First-principles data

When CdZn6O7 [Imm2] (+1.6% biaxial strain in the (010) plane) is calculated with LDA (remark: doubtful: the gap is so narrow that the bands may be inverted), the directional harmonic mean hole mass ⟨1/mh*⟩⁻¹ is 0.190 m₀. When an isolated sheet of CdSeMoO6 is calculated with PBEsol, the directional harmonic mean hole mass ⟨1/mh*⟩⁻¹ is 2.526 m₀. We ran LDA on Y2InGaO6 [R3, no. 146] (at p = 16 GPa) (remark: doubtful) and found that its directional harmonic mean hole mass ⟨1/mh*⟩⁻¹ is 2.184 m₀. When Ga3AlP4 [Amm2] (+1% biaxial strain in the (001) plane) is calculated with PBEsol+D3, the directional harmonic mean hole mass ⟨1/mh*⟩⁻¹ is 0.221 m₀. When ordered In0.5Al1.5O3 [Cm, no. 8] (cell parameters taken from InGa3O6) is calculated with RPBE, the directional harmonic mean hole mass ⟨1/mh*⟩⁻¹ is 5.835 m₀. We ran PBEsol on YAlTaNbO8 [P2, no. 3] (under uniaxial strain of +2% in the [010] direction) and found that its directional harmonic mean hole mass ⟨1/mh*⟩⁻¹ is 1.918 m₀, its energy relative to the unstrained structure is 1.821 meV per atom and its uniaxial normal stress (compression negative) is 2.628 GPa. We ran PBE+D3(BJ) on Ga4TeSe2S [R3m] and found that its directional harmonic mean hole mass ⟨1/mh*⟩⁻¹ is 0.280 m₀. We ran PBEsol on Ba3ZrTi2O9 [P4/mmm, no. 123] (remark: doubtful) and found that its directional harmonic mean hole mass ⟨1/mh*⟩⁻¹ is 1.253 m₀. In the lab, unstrained SiC (alpha, wurtzite, P63mc) shows a hole mass of 1 m_e (300 K). We ran GFN1-xTB (tight binding) on 21R-SiC ((0001) in-plane biaxial strain of +2.4%) and found that its directional harmonic mean hole mass ⟨1/mh*⟩⁻¹ is 0.754 m₀. When LaYO3 [P3m1] (-0.75% uniaxial strain along [0001]) is calculated with SCAN (remark: doubtful), the directional harmonic mean hole mass ⟨1/mh*⟩⁻¹ is 1.206 m₀. We ran LDA on SrPbSn2O6 [P4/mmm, no. 123] (remark: doubtful) and found that its directional harmonic mean hole mass ⟨1/mh*⟩⁻¹ is 1.335 m₀. We ran PBE on LaY5O9 [Cm, no. 8] ((001) in-plane biaxial strain of -0.8%) (remark: doubtful) and found that its directional harmonic mean hole mass ⟨1/mh*⟩⁻¹ is 3.401 m₀. When ordered Ge0.25Si0.75O2 [C2, no. 5] is calculated with PBE, the directional harmonic mean hole mass ⟨1/mh*⟩⁻¹ is 2.381 m₀. We ran PBE+D3(BJ) on SiSSe [P3m1, no. 156] and found that its directional harmonic mean hole mass ⟨1/mh*⟩⁻¹ is 0.539 m₀, its VRH shear modulus G is 31.70 GPa, its aggregate Young's modulus Y (VRH) is 76.92 GPa, its stiffness matrix element C11 is 182.7 GPa and its stiffness matrix element C12 is 41.19 GPa. When NbOBr3 [C2/m, no. 12] (cell parameters taken from PaOBr3) is calculated with r2SCAN, the directional harmonic mean hole mass ⟨1/mh*⟩⁻¹ is 3.855 m₀. When B3ScAl2N6 [P31m, no. 157] is calculated with LAK, the directional harmonic mean hole mass ⟨1/mh*⟩⁻¹ is 1.624 m₀.